First-principles data

Si-terminated C54-TiSi<sub>2</sub>(111) with one Ti atom 4.7 Å below the surface replaced by As (axes a < b < c) was studied in rev-vdW-DF2 (remark: the clean surface is partly reconstructed), where its h_As above the clean-surface top atomic plane equals -4.95 Å, its off-center displacement of As equals 0.46 Å, its r(As–nearest Si) equals 2.37 Å, its r(As–nearest Ti) equals 2.86 Å, its net charge on arsenic (Bader partitioning) equals -0.52 e and its maximum host-atom displacement equals 0.27 Å.
As in place of one Mo atom 4.6 Å below the Mo(100) surface was studied in rev-vdW-DF2, where its h_As above the clean-surface top atomic plane equals -4.59 Å, its off-center displacement of As equals 0.01 Å, its r(As–nearest Mo) equals 2.72 Å, its net charge on arsenic (Bader partitioning) equals -0.68 e and its maximum host-atom displacement equals 0.06 Å.
Within rev-vdW-DF2, the Cu(110) slab with a single As-for-Cu substitution at 3.7 Å depth is found to have a h_As above the clean-surface top atomic plane of -3.71 Å, an off-center displacement of As of 0.03 Å, a r(As–nearest Cu) of 2.57 Å, a net charge on arsenic (Bader partitioning) of -0.23 e and a maximum host-atom displacement of 0.14 Å.
Within rev-vdW-DF2, the Al/Ru-terminated RuAl(110) slab with As substituted for one of its top-layer Ru atoms is found to have a h_As above the clean-surface top atomic plane of 0.03 Å, an off-center displacement of As of 0.05 Å, a r(As–nearest Al) of 2.71 Å, a r(As–nearest Ru) of 2.91 Å, a net charge on arsenic (Bader partitioning) of -0.95 e and a maximum host-atom displacement of 0.18 Å.